DFT results

## AlClI3 on η2-CuAl(001) with mixed Al/Cu termination (cell axes ordered b < c < a)
rev-vdW-DF2 results
smallest bond length between Al of the adsorbate and Cu of the surface: 2.33 Å
shortest bond from adsorbate Al to surface Al: 3.08 Å
smallest bond length between Cl of the adsorbate and Al of the surface: 2.31 Å
smallest bond length between I of the adsorbate and Al of the surface: 2.70 Å
Al-Cl bond length of the adsorbed species: 2.52 Å
maximum Al–I bond distance in the adsorbate: 3.00 Å